Simulation summary

## Pt3Tl2Ga in #191
r²SCAN results
formation energy: -0.4 eV atom⁻¹

## Mn2Fe3AlB4 in #47
r²SCAN results
net spin moment: 0.9 μB per atom

## La3CoGa2 in P4/mmm
r²SCAN results
ρ: 6.62 g/cm^3
signed distance to the hull of all other phases (positive above): 98 meV atom⁻¹
cohesive energy of the solid: 4.09 eV atom⁻¹
N(E_F): 0.53 per eV per atom

## BaPb2Ti2O7 in #44
HSE06 results
computed band gap E_g: 3.6 eV

## AgHgCdTe3 in C2/m
r2SCAN+rVV10 results
formation energy: -0.2 eV atom⁻¹

## TiNb7N12 in #25
r²SCAN results
shear modulus of elasticity: 170 GPa
Young's modulus (Y): 433 GPa

## Mg4Si7O18 in #66, (0 0 1) facet
r²SCAN results
E_surf: 1.3 J/m²

## Pd4Pt2Au3Bi in #139
r2SCAN+rVV10 results
computed band gap E_g: 0.0 eV

## PdAu17In36H in #25, spin polarisation off
r²SCAN results
computed band gap E_g: 0.0 eV

## Sc4O5 in I4/m, (101) surface
r²SCAN results
E_surf: 1.5 J/m²

## wurtzite BeTe in P63mc
r²SCAN results
(∂E_g/∂T)_V at T ≈ 300 K (fixed cell, r²SCAN phonons): -0.300 meV/K

## Hg4(HF)(OH)4F4 in P21
r2SCAN+rVV10 results
bulk modulus K: 31 GPa

## ZnAl2As2Te in #36
r²SCAN results
hole effective mass in the heaviest direction: 1.17 m_0
splitting between the top two valence bands at the VBM: 0.06 eV
smallest separation ΔE_min to the next band for near-edge hole states: 0.01 eV
absolute VBM offset between spin channels: 0.00 eV

## Y4Ir2CuAg in #123
r²SCAN results
shear modulus of elasticity: 37 GPa
Young's modulus (Y): 100 GPa

## Nd2Ti3O9 in #165
r²SCAN results
ρ: 5.60 g/cm^3
signed distance to the hull of all other phases (positive above): 50 meV atom⁻¹

## Sc3AlO6 in #206
r²SCAN results
average volume per atom: 11 Å3/atom